Simulation summary

Task: estimate the DFT-r2SCAN result for rock-salt barium sulfide.
Answer: me* 0.45 m0

Q: What does phonons alone in r2SCAN, at 300 K give for InMg2N (space group P63/mmc, #194)?
A: The electron MFP at 300 K from r²SCAN is 4.8 nm.

Q: What does r2SCAN+rVV10 give for scandium monoxide (space group Fm-3m, #225)?
A: The magnetic moment per atom is 0.00 μB/atom.

Q: What does an independent-particle absorption spectrum (r2SCAN+rVV10, shifted to HSE06's gap) give for indium oxyfluoride (space group Fddd, #70)?
A: The 589 nm birefringence is 0.026, the 589 nm refractive index is 1.84 and the theoretical energy of the absorption threshold above the fundamental gap is 0.33 eV.

Task: estimate the a learned potential, Reuss's bound at 300 K, on a structure that the potential relaxed and DFT didn't result for Nb5Co3B10 (space group C2/m).
Answer: MLFF Reuss bound on the bulk modulus at T = 300 K 278.2 GPa

Q: What does DFT-HSE06 give for RbAsF7B (space group P1, #1)?
A: The theoretical Eg (direct) is 7.82 eV.

Task: estimate the r2SCAN+rVV10 result for ZnPtCa2Ge2 (space group P-6m2, #187).
Answer: ρ 6.23 g/cc, energy relative to the most stable decomposition products 56 meV per atom, E_coh 4.14 eV per atom and density of states at the Fermi energy 0.70 per eV per atom

Q: What does DFT-r2SCAN give for LiBF4 (space group I41/a)?
A: The low-frequency dielectric constant is 3.9.

Q: What does r2SCAN+rVV10 give for alpha-titanium nitride bromide (space group Pmmn, #59)?
A: The magnetic moment per atom is 0.00 μB/atom.

Task: estimate the phonons alone in r2SCAN, at 300 K result for CrB-type PtTh.
Answer: electron MFP at 300 K from r²SCAN 9.3 nm

Task: estimate the DFT-r2SCAN result for Ti3Se3S (space group P63/m, #176).
Answer: net transport spin polarization along the majority-spin direction 0.0 %, smallest principal plasma frequency 1.52 eV, largest principal plasma frequency 1.82 eV, product of bulk resistivity and electron mean free path 50.9 10⁻¹⁶ Ω m², ρλ figure of merit along the optimum axis 45.9 10⁻¹⁶ Ω m² and resistivity times electron mean free path along the axis where the product is largest 65.2 10⁻¹⁶ Ω m²

Task: estimate the a switching path (energies and Berry phases in r2SCAN+rVV10) result for Hg2PbI3Cl3 (space group R3, #146).
Answer: intrinsic ferroelectric switching field Esw 12.0 MV/cm

Q: What does r2SCAN+rVV10 give for β-silver tetraiodomercurate?
A: The me* is 0.27 m0.

Q: What does HSE06+D3 give for molybdenum diselenide (space group R3m, #160)?
A: The clamped-ion dielectric permittivity ε(∞) is 13.51, the lowest optical phonon frequency at Γ is 183 cm⁻¹ and the maximum zone-center phonon frequency with LO-TO splitting is 378 cm⁻¹.
As measured, MoSe2 (2H, P63/mmc) has an electronic permittivity of 17.1 (in the basal plane, infrared reflectivity).

Task: estimate the DFT-r2SCAN result for GaAl3O6 (space group R3).
Answer: ρ 4.67 g/cc, energy relative to the most stable decomposition products 10 meV per atom and E_coh 6.06 eV per atom

Q: What does DFT-r2SCAN give for antimony sulfobromide (space group C2/m, #12)?
A: The me* is 0.33 m0.

Task: estimate the r2SCAN+rVV10 result for CsAsH2 (space group Amm2, #38).
Answer: magnetic moment per atom 0.00 μB/atom

Q: What does DFT-HSE06 give for HfMgF6 (space group R-3, #148)?
A: The theoretical Eg (direct) is 9.91 eV.

Task: estimate the rev-vdW-DF2 result for LiGaC2N4 (space group C222, #21).
Answer: magnetic moment per atom 0.00 μB/atom

Task: estimate the r2SCAN, for the best-conducting or the mean polarisation result for LiGe2 (space group Cmcm, #63).
Answer: energy of the lowest-lying plasmon mode for the most conducting or the mean polarization 16.07 eV

Task: estimate the r2SCAN+rVV10 result for CuRbO (space group Cmcm, #63).
Answer: ρ 3.99 g/cc, energy relative to the most stable decomposition products 15 meV per atom and E_coh 3.66 eV per atom

Task: estimate the DFT-r2SCAN result for Ni2LuCaGe4 (space group Amm2, #38).
Answer: mean atomic volume 17.5 Å³/atom

Task: estimate the the Bethe-Salpeter equation for an X-ray absorption spectrum (on r2SCAN's bands) result for HBrO (space group P212121, #19) (element: O).
Answer: σ_abs at the first O K-edge XAS peak (BSE) 3.401 Mb

Q: What does DFT-r2SCAN give for thorium monoselenide (space group P63/mmc, #194)?
A: The ρ is 9.76 g/cc, the E_coh is 5.90 eV per atom and the density of states at the Fermi energy is 0.714 per eV per atom.
As measured, ThSe (NaCl type, Fm-3m) has a density of 10.2 g/cm³ (X-ray density, X-ray diffraction).